First-principles data

| Formula | Space group | Case | Theory | Remark | Vacuum work function [eV] |
|---|---|---|---|---|---|
| Ni4ZnO5 | - | (001) film, t_film ≈ 7 Å, surface ∥ parent {110}_cubic | PBEsol+SOC | not the ground state | 4.57 |
| Y3IrAg2(10-10) surface | P-3m1 | 4.3 Å thick film | PBEsol | - | 3.13 |